Simulation summary

lanthanum yttrium bismuth antimonide (La2YBiSb) (Pmc21)
functional: AM05
DOS within ~0.2 eV of E_F: 1.099 states/eV per atom

molybdenum palladium silicide (MoPd3Si5) (P3m1), fixed MoNi3Si5 cell
functional: r²SCAN
DOS within ~0.2 eV of E_F: 0.383 states/eV per atom

Nb-Al compound Nb4Al3 (I4/mmm)
functional: PBEsol
DOS within ~0.2 eV of E_F: 0.961 states/eV per atom

aluminum rhodium hydride (AlRhH6) (R-3m)
functional: MS0
DOS within ~0.2 eV of E_F: 0.112 states/eV per atom

ordered Ta0.2Nb0.8N (R-3m), under an applied pressure of 6 GPa
functional: r²SCAN
DOS within ~0.2 eV of E_F: 0.445 states/eV per atom

NbS2 (niobium disulphide) (R-3m)
functional: LDA
DOS within ~0.2 eV of E_F: 0.634 states/eV per atom
mean Fermi velocity ⟨v_F⟩: 4.200 10⁵ m/s

FeCuSb2O6 (R3)
functional: PBEsol
DOS within ~0.2 eV of E_F: 0.210 states/eV per atom
spin polarization ratio near the Fermi energy: -5.39 %
maximum local spin moment: 3.831 μ_B

ZrN (zirconium mononitride) (P-62m), fixed ZrO cell
functional: PBEsol
DOS within ~0.2 eV of E_F: 0.584 states/eV per atom
Hill shear modulus: 90.37 GPa
E_VRH: 240.1 GPa
elastic constant C11: 313.4 GPa
elastic constant C12: 209.5 GPa
elastic constant C13: 151.9 GPa
measured: unstrained ZrN (Fm-3m): shear modulus = 160 GPa; unstrained ZrN (cubic, Fm-3m): Young's modulus = 500 GPa

silver palladium indium antimonide (Ag3Pd3InSb) (Imm2), (010) biaxial strain, ε = -1.2%
functional: vdW-DF3-opt2
DOS within ~0.2 eV of E_F: 0.383 states/eV per atom

silver copper chloride (AgCu2Cl4) (P-42m), under an applied pressure of 4 GPa
functional: GFN1-xTB (tight binding)
remark: doubtful: the average over energy may be far from the value at the Fermi level itself, and can even change the other way
DOS within ~0.2 eV of E_F: 1.748 states/eV per atom

Cu7Ag (Fm-3m)
functional: HSE06
DOS within ~0.2 eV of E_F: 0.252 states/eV per atom

CaCuOTe (P4/nmm)
functional: r²SCAN
remark: doubtful
DOS within ~0.2 eV of E_F: 0.755 states/eV per atom

indium selenide (In3Se4) (R-3m), -3.6% strain applied along the [1-100] axis
functional: TASK
DOS within ~0.2 eV of E_F: 0.144 states/eV per atom

Ti-V-Ir compound TiVIr6 (P-6m2), under an applied pressure of 5 GPa
functional: PBEsol
DOS within ~0.2 eV of E_F: 0.590 states/eV per atom

Sc4PdCu2Ga (R-3m), +1% biaxial strain in the (11-20) plane
functional: PBEsol
DOS within ~0.2 eV of E_F: 0.749 states/eV per atom
total energy per atom referenced to zero strain: 1.721 meV atom⁻¹
⟨σ_∥⟩ (tension positive): 1.703 GPa

rock-salt InP (Fm-3m), -0.5% biaxial strain in the (001) plane
functional: HSE06
DOS within ~0.2 eV of E_F: 0.413 states/eV per atom
mean Fermi velocity ⟨v_F⟩: 8.234 10⁵ m/s
total energy per atom referenced to zero strain: 0.233 meV atom⁻¹
⟨σ_∥⟩ (tension positive): -0.615 GPa